First-principles data

## HfZrO4 in Pc, Si on Hf's site next to Si on Hf's site, polar orthorhombic phase, Hf and Zr in alternate (001) planes, charge +1, spin 1/2, about C1 symmetry, nucleus: Zr with 7 O at 2.05 to 2.66 Å, 2.66 Å from the atom with the most spin
DD-PBE0 on HSE06 geometries results
remark: a lower, rearranged state exists
CQ(⁹¹Zr): -58.3 MHz
Voronoi atomic spin population ρ: -0.003 electrons